DFT results

SnSiO3 (space group R3m) by BLYP+D3(BJ) (remark: doubtful) → formation energy -1.96 eV per atom
Ti$_{4}$Co (space group Ibam, #72) by GGA-PBEsol → formation energy -0.11 eV per atom
PbSnSeTe (space group P3m1, #156) by N12 (remark: doubtful: it includes the strain energy of another functional's geometry) → formation energy -0.22 eV per atom
Ti$_{2}$TaNbCo$_{12}$ (space group P4/mmm, #123) by GGA-PBEsol → formation energy -0.27 eV per atom
YScAu$_{2}$Sn$_{2}$ (space group P3m1, #156) by PET-MAD-S 1.6 (machine-learned potential) → formation energy -0.83 eV per atom
Pd2NiIn (space group P4/mmm) by r²SCAN+rVV10 → formation energy -0.32 eV per atom
SrCo$_{3}$B (space group Imma, #74) by LDA (remark: doubtful: it includes the strain energy of another functional's geometry) → formation energy 0.04 eV per atom
AmOBr, 2D sheet by r²SCAN → formation energy -2.81 eV per atom
CoNiAl$_{4}$O$_{8}$ (space group F$\bar{4}$3m, #216) by GGA-PBEsol (remark: not the ground state) → formation energy -2.36 eV per atom
MgCdY$_{6}$Al$_{4}$ (space group P4/mmm, #123) by r²SCAN → formation energy -0.41 eV per atom
Li$_{4}$CdN$_{2}$ (space group C2/m, #12) by r²SCAN+D4 → formation energy -0.39 eV per atom
AgAuZnGeTe$_{4}$ (space group I$\bar{4}$, #82) by LDA (remark: doubtful: it includes the strain energy of another functional's geometry) → formation energy 0.06 eV per atom